Within HSE06, LuLi3At6 [P312] is found to have a calculated band gap of 3.29 eV. Within r2SCAN, Re6IrB3 [P63mc] is found to have a calculated band gap of 0.00 eV.